At the PET-MAD-S 1.6 (machine-learned potential) level, Fr$_2$AgBiBr$_6$ (Fm$\bar{3}$m) shows an enthalpy of formation of -1.40 eV/atom.
At the mBEEF level, La2SnSe (P4/mmm) shows an enthalpy of formation of -1.50 eV/atom.